Simulation summary

DFT-HSE06 run on In₅NP₄ in I4̄, No. 82 finished: theoretical band gap = 0.93 eV
rSCAN run on Ta2Nb4AsP5 in Cm finished: theoretical band gap = 0.00 eV
DFT (LDA) run on O₆PbSnTi₂ in Amm2, No. 38 finished: theoretical band gap = 1.27 eV
DFT-r2SCAN run on Al₂O₅Zr in Cmcm, No. 63 finished: theoretical band gap = 5.34 eV
DFT-HSE06 run on CdHgS₃SeZn₂ in Amm2, No. 38 finished: theoretical band gap = 1.57 eV
DFT-PBEsol run on Li₄N₂Sr in I4₁/amd, No. 141 finished: theoretical band gap = 0.99 eV
WC run on AlLaZn in Imm2, No. 44, biaxially strained by +2% in the (001) plane finished: theoretical band gap = 0.00 eV
DFT-PBEsol run on MoP₄Ta₂W in Pmm2, No. 25 finished: theoretical band gap = 0.00 eV
DFT-HSE06 run on Ga₅PdSc in P4/mmm, No. 123 finished: theoretical band gap = 0.00 eV
DFT-r2SCAN run on C₆PbSi₅ in Pmm2, No. 25 finished: theoretical band gap = 1.03 eV
QSGW run on germylrubidium (RbGeH₃) in R3m, No. 160, constrained to the CsGeH₃ lattice finished: theoretical band gap = 3.91 eV
HISS run on CuNiSn4 in P4/mmm finished: theoretical band gap = 0.00 eV
evGW0@PBEsol run on Bi₂Ge₂O₇ in C2/m, No. 12, under 12 GPa pressure finished: theoretical band gap = 3.66 eV
DFT-HSE06 run on BaHMgP in P6₃mc, No. 186, biaxially strained by -3% in the (0001) plane, cell otherwise fixed finished: theoretical band gap = 1.73 eV
DFT-HSE06 run on AlTa₂Zn in Amm2, No. 38, biaxially strained by +3% in the (001) plane, cell otherwise fixed finished: theoretical band gap = 0.00 eV
DFT-HSE06 run on MgScTi in P4/nmm, No. 129, constrained to the MgScZr lattice finished: theoretical band gap = 0.00 eV